When AuGeSb (space group P213, no. 198) is calculated with r2SCAN meta-GGA, the mean atomic volume is 22 Å³/atom.